a mean-field microkinetic model on rev-vdW-DF2 (worse than guessing on published processes) gives the thermal ALD cycle Rh(CH2CHCH2)(CO)2 / purge / H2 / purge for Rh on Rh(211) (doses: 10 Pa for 2 s then 100 Pa for 10 s, with 5 s purges) (remark: this model missed its lab check; every site acts as a step edge in the model; the precursor already loosens a ligand as it lands; the model has no sink for the precursor's carbon, so any that stays limits growth; self-limited growth) a net Rh growth per cycle at 100 °C of 1.7 atoms/nm², a net Rh growth per cycle at 300 °C of 14 atoms/nm² and a net Rh growth per cycle at 400 °C of 7.7 atoms/nm².